Calculated properties

alpha-quartz SiO2 in P3_221, N–C complex (NO–CSi) | r2SCAN | ΔE relative to the closest pair (lowest found, q = -1, d = 3.53 Å) 0.62 eV | ΔE relative to the closest pair (lowest found, q = -1, d = 3.62 Å) 0.86 eV
bixbyite In2O3 in Ia-3, vacancy–C complex (VO–CO) | r2SCAN | ΔE relative to the closest pair (lowest found, q = 0, d = 4.13 Å) 1.15 eV | ΔE relative to the closest pair (lowest found, q = 0, d = 4.33 Å) 1.14 eV | ΔE relative to the closest pair (lowest found, q = 0, d = 4.37 Å) 1.40 eV | ΔE relative to the closest pair (lowest found, q = 0, d = 4.5 Å) 1.26 eV | ΔE relative to the closest pair (lowest found, q = 0, d = 4.54 Å) 1.49 eV | ΔE relative to the closest pair (lowest found, q = 0, d = 4.64 Å) 1.52 eV
cubic diamond (C), S–Ge complex (SC–GeC) | r2SCAN | ΔE relative to the closest pair (lowest found, q = +2, d = 2.52 Å) -0.91 eV | ΔE relative to the closest pair (lowest found, q = +2, d = 2.95 Å) -0.85 eV | ΔE relative to the closest pair (lowest found, q = +2, d = 3.56 Å) -0.75 eV
m-HfO2, vacancy–Mg complex (VO–MgHf) | r2SCAN | ΔE relative to the closest pair (lowest found, q = 0, d = 3.57 Å) 0.96 eV | ΔE relative to the closest pair (lowest found, q = 0, d = 3.73 Å) 1.09 eV | ΔE relative to the closest pair (lowest found, q = 0, d = 3.92 Å) 0.97 eV | ΔE relative to the closest pair (lowest found, q = 0, d = 4.28 Å) 1.01 eV | ΔE relative to the closest pair (lowest found, q = 0, d = 4.52 Å) 0.99 eV | ΔE relative to the closest pair (lowest found, q = 0, d = 4.77 Å) 0.97 eV
2H-MoS2 in P6_3/mmc, Se–P complex (SeS–PS) | r2SCAN (remark: P_S–Se_S(-1) has its parts in two layers) | ΔE relative to the closest pair (lowest found, q = -1, d = 4.44 Å) 0.05 eV | ΔE relative to the closest pair (lowest found, q = -1, d = 4.77 Å) 0.01 eV
4H-SiC in P63mc, Be on Si's site next to P on Si's site | r2SCAN | ΔE relative to the closest pair (lowest found, q = -1, d = 4.36 Å) 0.29 eV
zinc-blende GaSb in F-43m, Ga on Sb's site next to Te on Sb's site | r2SCAN | ΔE relative to the closest pair (lowest found, q = -1, d = 6.13 Å) 0.14 eV
Si, Al–Al complex (AlSi–AlSi) | r2SCAN | ΔE relative to the closest pair (lowest found, q = -2, d = 3.85 Å) -0.52 eV | ΔE relative to the closest pair (lowest found, q = -2, d = 4.52 Å) -0.60 eV | ΔE relative to the closest pair (lowest found, q = -2, d = 5.45 Å) -0.62 eV
rutile SnO2, Zn–F complex (ZnSn–FO) | r2SCAN | ΔE relative to the closest pair (lowest found, q = -1, d = 3.61 Å) 0.77 eV | ΔE relative to the closest pair (lowest found, q = -1, d = 3.81 Å) 0.80 eV | ΔE relative to the closest pair (lowest found, q = -1, d = 4.26 Å) 0.85 eV | ΔE relative to the closest pair (lowest found, q = -1, d = 4.67 Å) 0.68 eV | ΔE relative to the closest pair (lowest found, q = -1, d = 4.83 Å) 0.79 eV
ZnO, S–N complex (SO–NO) | r2SCAN (remark: N_O–S_O can rearrange into a lower defect) | ΔE relative to the closest pair (lowest found, q = -1, d = 4.56 Å) -0.02 eV
GaAs, In–In complex (InGa–InGa) | r2SCAN | ΔE relative to the closest pair (lowest found, q = 0, d = 5.67 Å) -0.02 eV
baddeleyite (ZrO2), Y–Ga complex (YZr–GaZr) | r2SCAN | ΔE relative to the closest pair (lowest found, q = -2, d = 4.56 Å) 0.16 eV